## W3TaS5Se3 (Pm, monoclinic), Mo_W defect (next to 2 S and 4 Se), sublattice concentration 1/6
r2SCAN+SOC results
mean density of states in a window of roughly ±0.4 eV centred on EF: 0.211 states/eV per atom